Simulation summary

| Crystal | Space group | System | Functional | Remark | Result |
|---|---|---|---|---|---|
| Fe6SnGe | P4/mmm | on the lattice of Fe6GaGe | HISS | - | calculated bandgap energy 0.00 eV |
| hexagonal HfTa2 | P6/mmm, no. 191 | - | r2SCAN | - | softest optical mode frequency at q = 0 (negative if unstable) -60.99 1/cm |
| rhombohedral AsTeY2 | R3m, no. 160 | in the Sc2AsTe lattice | r2SCAN | - | ρ(300 K) 29.7 μΩ cm |
| Mg2HgZn2Se5 | R3m | - | HSE06 | - | calculated minimum direct band gap 1.482 eV |
| tetragonal Au2VZr5 | P-4m2, no. 115 | - | WC | not the ground state; doubtful: it includes the strain energy of another functional's geometry | ΔE_mix vs. Pm-3n V3Au and Pm-3n Zr3Au 45.12 meV per atom |
| monoclinic ordered Ge0.25Si0.75 | P2/m, no. 10 | - | r²SCAN+rVV10 | - | calculated bandgap energy 0.64 eV |
| rock-salt ScSe | - | -1% (001) biaxial strain | GW (G0W0 from PBEsol) | - | density of states N(E) averaged over approximately EF ± 0.2 eV 0.548 states/eV per atom; ⟨vF⟩ 7.345 10⁵ m/s |
| orthorhombic ordered Si0.5Ge0.125Sn0.375 | Cmm2, no. 35 | - | r2SCAN | without LO-TO splitting | highest phonon wavenumber at q = 0 (without LO–TO splitting) 426 1/cm |
| tetragonal AgGa2W | P4/mmm, no. 123 | - | r2SCAN | doubtful | ⟨vF⟩ 6.792 10⁵ m/s |
| TiRhAs | F-43m | +1% uniaxial strain along [111] | PBEsol | - | energy relative to the unstrained structure 0.987 meV per atom; uniaxial stress σ (positive in tension) 1.944 GPa |
| ZrAgZn2 | F-43m | - | HISS | without LO-TO splitting | highest phonon wavenumber at q = 0 (without LO–TO splitting) 207 1/cm |
| monoclinic KNaO2Tl2 | Cm, no. 8 | - | HSE06 | - | compression modulus 20 GPa |
| tetragonal CuTl5Y | P4/mmm, no. 123 | - | HSE06 | - | softest optical mode frequency at q = 0 (negative if unstable) 43.73 1/cm |
| orthorhombic Ag2InZn | Cmmm, no. 65 | - | PBEsol+SOC | - | density of states N(E) averaged over approximately EF ± 0.2 eV 0.273 states/eV per atom; ⟨vF⟩ 10.62 10⁵ m/s |
| MgAs2O6 | P-31m | - | EV93 | - | me* 0.41 mₑ |
| rhombohedral ordered MgS0.5Se0.5 | R-3m, no. 166 | -1% (0001) biaxial strain | HSE06 | - | calculated minimum direct band gap 3.722 eV |